Computed values

CSiTi2 (P4/mmm) | PBEsol (remark: doubtful: the cell and its end members may not have kept one structure) | energy of mixing from TiC and TiSi in the Fm-3m structure: 440.3 meV/atom
C3SiTi4 (Pm-3m) | LDA (VWN) (remark: doubtful: it includes the strain energy of another functional's geometry) | energy of mixing from TiC and TiSi in the Fm-3m structure: 369.0 meV/atom